Simulation summary

Si dangling bond (backed by two Ge and one Si) with added SH near the interface of HfO2/SiO2 on Si0.75Ge0.25(001) strained to Si, 0.6 Å into the Si0.75Ge0.25 from interface 4, the lower (001) face of Si0.75Ge0.25 against SiO2 | HISS (remark: one site in one model; shallow levels aren't counted; a lower structure may be missing) | lowest-energy charge state over the entire Si0.75Ge0.25 bandgap: 0.00 e
an O vacancy near the interface of SiO2 on Si0.75Ge0.25(110) strained to Si, 0.6 Å into the amorphous SiO2 from interface 2, at a site bonded to 2 Si | HISS (remark: one site in one model; shallow levels aren't counted) | lowest-energy charge state over the entire Si0.75Ge0.25 bandgap: 0.00 e